Calculations on Si substituting for Co at the Σ9 (221)[1-10] symmetric tilt grain boundary in fluorite CoSi2 (substituting for Co 1.4 Å from the boundary plane, one antisite atom per 1.27 nm²) with DFT (r2SCAN) (remark: not checked against measurements) yield a ΔE_seg from a substitutional site in bulk CoSi2 (negative = attractive) of 0.33 eV.